Calculated properties

With DFT-PBEsol, we obtain for ScSbGe2Te2 (space group P4mm) a cell volume per atom of 23.1 Å3/atom.